Calculated properties

1. Hf2NbCr2C5 (R3m, #160), neutral Nb vacancy, 40-atom cell, from the pure elements: r2SCAN (remark: doubtful: it includes the strain energy of another functional's geometry) formation energy 7.01 eV
2. BaFeCoP2 (I-4m2, #119), neutral Co-on-Fe antisite defect, 25-atom cell, from the pure elements: TM (remark: doubtful: it includes the strain energy of another functional's geometry) formation energy 0.03 eV
3. WRuNi2 (P4/mmm, #123), neutral H interstitial defect, 32-atom cell, from the pure elements: HSE06 (remark: doubtful: it includes the strain energy of another functional's geometry) formation energy 0.18 eV
4. Sr2Pt4Zn3Ga (P-4m2, #115), neutral Pt vacancy (site 1 of 3), 30-atom cell, from the pure elements: r2SCAN formation energy 1.56 eV
5. FrAsTeO6 (P312, #149), neutral Li interstitial defect, 27-atom cell, from the pure elements: r2SCAN (remark: doubtful: the cell's symmetry or starting geometry may have kept it from a lower structure) formation energy 1.06 eV
6. Ba3SrMg4 (P4/mmm, #123), neutral Ba-on-Mg antisite defect (14-fold site), 32-atom cell, from the pure elements: SCAN+rVV10 (remark: doubtful: it includes the strain energy of another functional's geometry) formation energy 0.51 eV
7. Y3Pt2Ni (P2_1/m, #11), neutral Y vacancy (next to 2 Ni and 5 Pt), 24-atom cell, from the pure elements: HSE06 (remark: doubtful: it includes the strain energy of another functional's geometry) formation energy 3.78 eV
8. Hf2MnIr (Fm-3m), neutral Hf vacancy, 32-atom cell, from the pure elements: AM05 (remark: doubtful: it includes the strain energy of another functional's geometry) formation energy 4.69 eV
9. Ru3NiAl6 (Amm2, #38), neutral Al vacancy (site 2 of 6), 30-atom cell, from the pure elements: r2SCAN-L (remark: doubtful: it includes the strain energy of another functional's geometry) formation energy 1.98 eV
10. TiTaW2 (P4mm, #99), neutral H interstitial defect, 32-atom cell, from the pure elements: SOGGA (remark: doubtful: it includes the strain energy of another functional's geometry) formation energy -0.79 eV
11. Hf3Nb3TiC7 (Cm, #8), neutral C vacancy (site 5 of 7), 42-atom cell, from the pure elements: PBEsol formation energy 0.31 eV
12. LiAlSi2O6 (C222, #21), neutral O vacancy (2-fold site), 40-atom cell, from the pure elements: GAM (remark: doubtful: it includes the strain energy of another functional's geometry) formation energy 5.46 eV
13. Ti4Nb4Si5Ge3 (Pm, #6), neutral Nb vacancy (next to 2 Ge, 2 Nb, 6 Si and 2 Ti), 32-atom cell, from the pure elements: r2SCAN formation energy 2.03 eV
14. Mo7Ag (P4/mmm), neutral C interstitial, 32-atom cell, Mo-rich: PBEsol formation energy 0.83 eV
15. Sc2Pt4AlSi3 (P-4m2), neutral Sc-on-Pt antisite (site 3 of 3), 40-atom cell, from the pure elements: HSE06 (remark: doubtful: it includes the strain energy of another functional's geometry) formation energy 3.83 eV
16. Si2Se, neutral Se-on-Si antisite defect (next to 2 Se and 2 Si) in a sheet, 24-atom cell, Se-rich: HSE06 formation energy 1.93 eV
17. Pt4S2Se3Te3 (Pm, #6), neutral Pt vacancy (site 2 of 4), 24-atom cell, from the pure elements: rev-vdW-DF2 (remark: doubtful: it includes the strain energy of another functional's geometry) formation energy 1.52 eV
18. Sr2Zn3Ga4Si (P-4m2, #115), neutral Zn vacancy (5-fold site), 30-atom cell, from the pure elements: BEEF-vdW formation energy 0.86 eV
19. Hf3VC2As2 (P3m1), neutral As vacancy (next to 6 Hf), 32-atom cell, from the pure elements: r2SCAN formation energy 2.46 eV
20. Ti4InN2S (P-6m2, #187), neutral Ti vacancy (site 2 of 2), 32-atom cell, from the pure elements: PET-OMAD-S (machine-learned potential) formation energy 2.95 eV
21. HgZnTe2 (Pna2_1, #33), neutral Zn-on-Hg antisite defect, 32-atom cell, from the pure elements: r2SCAN+rVV10 (remark: doubtful: it includes the strain energy of another functional's geometry) formation energy -0.61 eV
22. Ba2WInO6 (Fm-3m, #225), neutral H interstitial defect, 30-atom cell, from the pure elements: PBEsol formation energy 1.76 eV
23. Ti6C5O (C2/m, #12), neutral Ti vacancy (site 2 of 2), 36-atom cell, from the pure elements: optPBE-vdW (remark: doubtful: it includes the strain energy of another functional's geometry) formation energy 6.33 eV
24. Y3NbFe8 (Cm, #8), neutral Nb-on-Fe antisite defect (site 1 of 4), 36-atom cell, from the pure elements: r2SCAN formation energy 0.63 eV